Calculated properties

Within PBEsol, the point defect Hf_Ta in TaMnPd6 [P4/mmm] (1 in 4) is found to have a unit-cell parameter a of 3.897 Å, a c lattice constant of 7.763 Å, an average bond length at the dopant site (12 nearest neighbors) of 2.768 Å and a change in cell volume per atom of 0.407 %.
The point defect O_i⁰ in Y3Ir2Ga9 [C2/m] (28-atom cell, from the pure elements) was studied in HSE06 (remark: doubtful: it includes the strain energy of another functional's geometry), where its formation energy equals -2.04 eV.
Within r2SCAN, the point defect Hg_Ga in D019 Fe3Ga (1 in 6) is found to have an electronic density of states near the Fermi level (within about 0.4 eV) of 0.635 states/eV per atom, a spin polarisation near the Fermi level of -46.60 %, a total spin moment m_s of the cell of 46 μ_B and a max. atomic spin moment m_s of 2.733 μ_B.
La3CoBi [I4/mcm] was studied in MACE-MPA-0 (machine-learned potential) (remark: doubtful), where its mean atomic volume equals 29.8 Å3/atom.
BaIn2Ga2 [I4/mmm] was studied in MS-B86bl, where its electronic density of states near the Fermi level (within about 0.2 eV) equals 0.244 states/eV per atom.
The point defect v_Mg⁰ (site 1 of 2) in ordered Mg0.5Zn0.5O [Pmc21] (32-atom cell, from the pure elements) was studied in HSE06 (remark: doubtful: it includes the strain energy of another functional's geometry), where its formation energy equals 9.23 eV.
In the lab, ZnSiO3 (phase not stated) shows a formation enthalpy of -1260 kJ/mol (298 K). Within HSE06, ZnSiO3 [Pnc2] is found to have an E_form of -2.09 eV/atom.
Within r2SCAN, the point defect Ta_Nb (site 1 of 3) in Nb3WSi2C6 [P3m1] (1 in 9) is found to have an electronic density of states near the Fermi level (within about 0.4 eV) of 0.400 states/eV per atom.
TiNb2Si2(101) surface [P4/mbm] (9.2 Å film) was studied in r2SCAN, where its surface energy σ equals 2.76 J/m2.
The (100) surface of MgHg2Zn2Te5 [Imm2] (8.9 Å film) was studied in HISS, where its EA equals 3.80 eV.
Within PBEsol, a neutral Sc vacancy (site 1 of 2) in ScAlN2 [P2/m] (24-atom cell) (remark: doubtful: the moment doesn't fit the electron count, so bands are partly filled on this k-mesh) is found to have a total spin moment m_s of the cell of 2.011 μ_B and a max. atomic spin moment m_s of 0.282 μ_B.
Fr3KBr4 [Cmmm] was studied in LAK (remark: doubtful), where its m_h* (harmonic average over directions) equals 1.351 m0.
Within HSEsol, Co4Ni3(0001) surface [P63/m] (4.0 Å film) (remark: doubtful) is found to have a work function φ of 4.39 eV.
Within HSE06, the (100) surface of MgHgSe2 [Pna21] (11.1 Å film) is found to have an EA of 4.18 eV.
The (101) surface of Co5InAl4 [P4/mmm] (8.4 Å film) was studied in r2SCAN, where its avg. NN distance r_NN equals 2.445 Å, its extent of the slab's atomic coordinates along the surface normal equals 7.759 Å and its minimum atomic pair distance r_min equals 2.361 Å.
The point defect Sn_As in ScAsS3 [Pnma] (1 in 8) was studied in mBEEF, where its total spin moment m_s of the cell equals 1 μ_B and its max. atomic spin moment m_s equals 0.280 μ_B.
Within LDA, the point defect P_C (site 2 of 2) in C3N [Cmmm] (1 in 24) (remark: doubtful: it includes the strain energy of another functional's geometry) is found to have a ΔE_sub of 3.34 eV.
A sheet of ordered W0.5Mo0.5S1.5Te0.5 [Cm] (1 layer) was studied in LDA (remark: doubtful), where its EA equals 4.78 eV.
The (001) surface of Au3Ag2In [P2/m] (19.2 Å film) was studied in PBEsol, where its electronic density of states near the Fermi level (within about 0.2 eV) equals 0.307 states/eV per atom.
Within mBEEF, the (100) surface of Pt2Ag [P21/m] (8.1 Å film) is found to have a work function φ of 4.85 eV.
Ti2Pt2NiCuAl2 [P-4m2] was studied in r2SCAN, where its unit-cell parameter a equals 4.309 Å and its c lattice constant equals 6.076 Å.
strontium nickelate [P63mc] was studied in r2SCAN+rVV10, where its mean atomic volume equals 11.7 Å3/atom.
Within SevenNet-l3i5 (machine-learned potential), Rh3Sn4 [R-3m] is found to have a lowest zone-center optical phonon frequency (negative if imaginary) of 63.84 cm^-1.
Within LDA, AsSeCl [P63mc] (remark: without LO-TO splitting) is found to have a top zone-centre optical mode of 294 cm^-1.
VCo2Ga3(110) surface [P4/mmm] (3.9 Å film) was studied in HSE06, where its electronic density of states near the Fermi level (within about 0.2 eV) equals 0.369 states/eV per atom.
Within MN12-L, the point defect Ag_Pt (site 1 of 2) in RhPt4Cu7 [P-3m1] (6.25% Ag) is found to have an electronic density of states near the Fermi level (within about 0.4 eV) of 0.516 states/eV per atom.
Sr3In2P4(001) surface [Pnnm] (6.4 Å film) was studied in PBEsol (remark: doubtful: the gap is so narrow that the bands may be crossed or inverted), where its calculated minimum direct band gap equals 0.052 eV.
Within r2SCAN, LaCuO3(010) surface [Pbcm] (12.6 Å film) is found to have an E_vac − E_VBM of 4.86 eV.
Experiment gives undoped AgAlTe2 (I-42d) a band gap of 2.27 eV. Within M05-2X, the point defect Sn_Te in chalcopyrite silver aluminum telluride (1 in 16) (remark: doubtful) is found to have a calculated largest gap near E_F of 3.429 eV.
RbAgF2(10-10) surface [R-3m] (3.5 Å film) was studied in HSE06, where its calculated band-gap energy equals 3.54 eV.
Within rVV10, the point defect Ta_Ti in Ti2NbSn [P4/mmm] (1 in 16) is found to have an electronic density of states near the Fermi level (within about 0.4 eV) of 0.859 states/eV per atom.
Ni2Cu3Al3 [P-62m] was studied in HSE06, where its electronic density of states near the Fermi level (within about 0.4 eV) equals 0.218 states/eV per atom.